{"compound": "Mo(CH2CHCH2)Cp(CO)2 adsorbed on Mo(111)", "method": "rev-vdW-DF2", "remark": "some starts fell apart, so it may be short-lived", "adsorbate C–H bond length [angstrom]": 1.18, "longest C–O bond in the adsorbed species [angstrom]": 1.39}
{"compound": "CH4 on Al-terminated RuAl(100) with a preadsorbed CH3 density of 7.4 × 10¹⁴ cm⁻²", "system": "slab cell with a surface area of 1.07 nm²", "method": "rev-vdW-DF2", "adsorbate C–H bond length [angstrom]": 1.10}
{"compound": "SiCl3CH3 adsorbed on Ni/Si-terminated NiSi(111)", "method": "rev-vdW-DF2", "adsorbate C–H bond length [angstrom]": 1.10, "adsorbate C–Si bond length [angstrom]": 1.84, "longest Si–Cl bond in the adsorbed species [angstrom]": 2.07}
{"compound": "C2H6 adsorbed on Si-terminated PtSi(011) (axes b < a < c)", "method": "rev-vdW-DF2", "adsorbate C–H bond length [angstrom]": 1.10, "intra-adsorbate C–C bond length [angstrom]": 1.52}